When In on Hf's site in monoclinic HfO2 (P21/c) (net spin 1 μB at charge 0 and 0 μB at charge -1) is calculated with hybrid DFT (HSE06) (remark: the same atoms are lower as another defect; the host also self-traps holes; from an extrapolated curve; such barriers missed their lab check, and real ones can be far lower), the classical hole-capture energy barrier from the crossing of the configuration-coordinate curves, initial charge -1 is 0.07 eV and the ΔEb for h⁺ capture (Marcus), initial charge state -1 is 0.10 eV.